First-principles data

Task: estimate the r2SCAN result for ScMgPtCu (F-43m).
Answer: distance between the nearest magnesium and platinum atoms 2.77 Å, distance between the nearest scandium and copper atoms 2.77 Å and distance between the nearest scandium and platinum atoms 2.77 Å

Task: estimate the r2SCAN result for TlCoVS3 (P21/m).
Answer: formation energy relative to the convex hull 28 meV atom⁻¹, E_coh 4.17 eV per atom, density 5.52 g/cm³ and formation energy with SOC -0.755 eV per atom

Q: What does r2SCAN give for Ti4WAu3 (P4/mmm)?
A: The interband ε_2 at 3 eV is 12 and the interband ε_2 at 5 eV is 10.

Q: What does r2SCAN give for NbPt6Al (P4/mmm)?
A: The absolute value of the nuclear quadrupole coupling constant of aluminum is 0.371 MHz and the maximum aluminum nuclear quadrupole resonance (NQR) frequency is 0.111 MHz.

Task: estimate the HSE06 result for Mg2HfZr3N6 (C2/m).
Answer: calculated band gap 0.00 eV

Task: estimate the r2SCAN result for Ag6InGa2 (P-1).
Answer: color coordinate L* 88, a* (CIELAB colour) 0.00, CIE 1976 b* coordinate 1 and chroma C* 1

Task: estimate the r2SCAN result for Ta3Al3C (Fd-3m).
Answer: Re ε_r at 633 nm wavelength 4.4 and imaginary part of the dielectric function at 633 nm 22

Task: estimate the r²SCAN+rVV10 result for RbYPo2 (R-3m).
Answer: in-plane (ab) electron effective mass 0.43 m_0 and effective electron mass in the c direction 0.77 m_0

Task: estimate the r2SCAN result for LaY5Se6 (C2/m).
Answer: La 5d PDOS per atom integrated over occupied states 2.3, La 4f PDOS per atom integrated over occupied states 0.2, occupied La 4f band centre relative to E_F -2.32 eV, Y 4d PDOS per atom integrated over occupied states 2.2, Se 4p PDOS per atom integrated over occupied states 4.6 and occupied Se 4p band centre relative to E_F -5.15 eV

Q: What does r2SCAN give for In6Ga8Sn (R-3)?
A: The electric field gradient V_zz at In is -5.65 ×10²¹ V/m², the (V_xx − V_yy)/V_zz at the In site is 0.54, the absolute value of the nuclear quadrupole coupling constant of indium is 106 MHz, the maximum indium nuclear quadrupole resonance (NQR) frequency is 17.2 MHz, the electric field gradient V_zz at Sn is -6.74 ×10²¹ V/m² and the (V_xx − V_yy)/V_zz at the Sn site is 0.00.

Task: estimate the HSE06 result for nickel manganite (Fdd2).
Answer: maximum absolute site-projected moment within Mn spheres 3.31 μB and maximum absolute site-projected moment within Ni spheres 1.69 μB

Task: estimate the r²SCAN+rVV10 result for RbBiBr4 (C2/c).
Answer: electron effective mass for density of states calculations 7.4 m_0, N_c at 300 K 5e+20 per cm³, gap to the next-higher conduction band 0.00 eV, hole effective mass m_h* 2.6 m_0, valence-band density-of-states effective mass 4.4 m_0 and valence-band effective DOS at 300 K 2.3e+20 per cm³